With r2SCAN+rVV10, we obtain for rhombohedral In7As5S3 (space group R3m, rhombohedral) a density of 5.07 g/cm³, an energy above competing phases of 39 meV/atom and a cohesive energy of 3.33 eV/atom.

Calculations on monoclinic Rb2NaBiF6 (space group C2/m, monoclinic) with r2SCAN meta-GGA yield a density of 4.76 g/cm³ and a cohesive energy of 3.85 eV/atom.